the [VO<sub>3</sub>F]²⁻ anion in water (tetrahedral, spin multiplicity 1) was studied in ωB97M-V/SMD//B3LYP-D4 with no outer waters, where its V–F Wiberg bond index equals 0.53 and its V–oxo bond order (Wiberg) equals 1.46.
an adlayer of Cp on Al-terminated θ-CuAl2(001) (supercell area of 1.46 nm²) was studied in rev-vdW-DF2 (remark: the surface itself rearranges), where its work function for an areal density of 4.8 adsorbates per nm² equals 4.40 eV, its average net Bader charge on each adsorbate at 4.8 nm^-2 equals -0.87 e, its work function for an areal density of 5.5 adsorbates per nm² equals 4.15 eV and its average net Bader charge on each adsorbate at 5.5 nm^-2 equals -0.97 e.
Within r2SCAN ΔSCF, a nearest-neighbor Va<sub>O</sub>–Sn<sub>Hf</sub> pair in monoclinic HfO<sub>2</sub> (P2<sub>1</sub>/c) (charge +2, on the O site with 3 Hf at 2.04 to 2.14 Å, atom: Sn with 6 O at 2.02 to 2.15 Å, part of the defect) (remark: such values missed their lab check, which had only other elements) is found to have a Sn 3d core-level shift with respect to Sn_Hf in the 0 charge state of 0.62 eV, a Sn 3d initial-state CLS vs. Sn_Hf (q = 0) of 0.62 eV and a final-state relaxation contribution to the Sn 3d BE shift (reference: Sn on the Hf sublattice at charge 0) of 0.00 eV.
Within r2SCAN with semicore states, an O atom (bonded to 1 In, 1 Ga and 1 Zn at 1.80 to 2.02 Å) in low-density amorphous InGaZnO<sub>4</sub> (4.75 g/cm³) (pristine structure from quench run 5) (remark: such values missed their lab check; a learned potential made the glass) is found to have a ¹⁷O quadrupole coupling constant (C_Q) of 4.59 MHz.
the aqueous conversion of [In(CH3N5)(OH)2(H2O)3]⁺ (octahedral, singlet, ligand bound by 1 ring N, protonated at ring N) to [In(CH2N5)(OH)(H2O)5]⁺ (pentagonal bipyramidal, singlet, ligand bound by 1 ring N) (balanced by liquid water; ligand, in any protonation state: 5-aminotetrazolate) was studied in ωB97M-V/SMD//B3LYP-D4 with 12 explicit outer waters and a learned potential's vibrations (remark: not checked against measurements; unsure by about 10 kJ/mol), where its standard Gibbs free energy change at 25 °C equals 17.0 kJ mol⁻¹.
Within RPBE//rev-vdW-DF2, Ni(iPr-amd)2 adsorbed on Al/Ni-terminated NiAl(110) precovered with 0.6 iPr-amd per nm² (1.64 nm² cell, iPr-amd: N,N'-diisopropylacetamidinate) (remark: the same calculation in rev-vdW-DF2 missed its lab check on clean surfaces) is found to have a ΔE<sub>ads</sub> (negative for stable adsorption) of 0.78 eV.
The reaction HCl(g) → HCl(surface, split or whole) on hydroxylated β-Ga2O3(010), with 5.8 terminal OH and 5.8 bridging OH per nm², after adsorbing 4.4 HCl per nm² (1.37 nm² cell) was studied in rev-vdW-DF2//r2SCAN+rVV10 (remark: not checked against measurements), where its mean ΔE<sub>rxn</sub> from zero up to this coverage equals -1.09 eV and its average reaction energy from 2.9 per nm² to this coverage equals -0.75 eV.
Within DFT (r2SCAN), interstitial H (charge -1; with two electrons trapped on metals) in amorphous In-Ga mixed oxide with a molar In-to-Ga ratio of 2:1 (remark: not checked against measurements; a learned potential made the glass; without the cell's charged background, about 0.2 eV higher per unit of positive charge; with the core hole its sign may differ; some sites may ionize in a larger cell; some sites aren't minima in HSE06; some sites include a lasting rearrangement of the glass; most sites are probably less stable than at charge +1) is found to have a defect-induced change in the average initial-state 1s binding energy of the same non-hydroxyl oxygen atoms within 4 Å of the defect (mean across 8 sites) of 0.01 eV, a defect-induced change in the average initial-state 1s binding energy of the same non-hydroxyl oxygen atoms within 4 Å of the defect (minimum across 8 sites) of -0.13 eV and a highest of 8 per-site averages of the initial-state O 1s XPS binding energy shift for non-hydroxyl oxygen within 4 Å of the defect, with respect to the same atoms in its absence of 0.17 eV.